DFT results

| Compound | Space group | Case | Functional | Remark | Specific surface energy [J m-2] |
|---|---|---|---|---|---|
| Pd5Fe3 | P4/mmm | (110) surface, 5.7 Å film | r2SCAN | doubtful: it includes the strain energy of another functional's geometry | 1.84 |